Calculated properties

AlIn3P4 (#160) was studied in PET-OMat-S (machine-learned potential), where its V/N equals 24.9 Å^3/atom.
Bi3Sb (Cm) (+1.5% uniaxial strain along [100]) was studied in DFT-PBE, where its V/N equals 35.9 Å^3/atom.
Within DFT-PBE, Cd9Ni2Dy3 (#71) is found to have an enthalpy of formation of -0.20 eV per atom.
AlGa2YN4 (#6) was studied in PET-OMAD-S+D3(BJ) (machine-learned potential), where its enthalpy of formation equals -1.03 eV per atom.
PbZnCl6 (#148) was studied in r2SCAN+D3(BJ) (remark: doubtful: it includes the strain energy of another functional's geometry), where its enthalpy of formation equals -1.01 eV per atom.
In the lab, BN (P63mc) shows a formation enthalpy of -262 kJ/mol (w-BN (wurtzitic), 298 K, derived from measured w-BN to h-BN transformation enthalpy, differential scanning calorimetry). w-boron nitride (#186) was studied in DFT (LDA), where its enthalpy of formation equals -1.58 eV per atom.
cubic caesium lead fluoride (+1.5% axial strain along [001] at fixed cross-section) was studied in PBE+SOC, where its calculated minimum vertical band gap equals 1.672 eV.
Within DFT-PBEsol, ZrHfC2 (#166) ((0001)-plane biaxial strain: -1.5%) is found to have an ε⊥ (normal to the (0001) plane) of 0.874 %.
Within MACE-MPA-0 (machine-learned potential), AlCoNi (#216) is found to have a V/N of 13.9 Å^3/atom.
VO2 (I4/mmm) was studied in DFT-r2SCAN, where its magnetic moment equals 0.33 Bohr magnetons per atom.
Within DFT-PBEsol, C54 titanium disilicide (#70) (under 12 GPa) is found to have a N(E) within ~0.2 eV of EF of 0.345 states/eV per atom.
Within DFT-PBE, La5YO9 (P3m1) (-1.5% biaxial strain in the (11-20) plane) is found to have a V/N of 16.0 Å^3/atom.
PbSiGe2 (#115) was studied in optB88-vdW, where its V/N equals 27.8 Å^3/atom.
Within DFT-PBE, In2Sc2YN5 (#160) (-0.75% [1-100] uniaxial strain) is found to have a unit-cell edge length a of 3.300 angstrom, a unit cell dimension c of 40.23 angstrom, a density of 6.251 g/cm³, a mean nearest-neighbour (NN) spacing of 2.307 angstrom, a minimum first-shell coordination distance d_min of Y of 2.364 angstrom and a maximum distance from Y to its first-shell neighbors of 2.390 angstrom.
Within AM05, NiPtGeSi (#6) ((001)-plane biaxial strain: -2.4%) is found to have a calculated band gap of 0.00 eV.
Within MACE-MPA-0 (machine-learned potential), Cu2CaO2 (I41/amd) is found to have a V/N of 13.6 Å^3/atom.